Simulation summary

With r2SCAN meta-GGA, we obtain for neutral Nb on the Hf site (NbHf) in NbHf2C3 (P-3m1, No. 164) (24-atom cell, from the pure elements) a defect formation enthalpy ΔHf of 0.94 eV.
Calculations on the neutral Pb vacancy (VPb) (site 4 of 4) in Pb3Se2Te (P2/m, No. 10) (24-atom cell, from the pure elements) with HSE06 hybrid DFT (remark: doubtful: it includes the strain energy of another functional's geometry) yield a defect formation enthalpy ΔHf of 2.61 eV.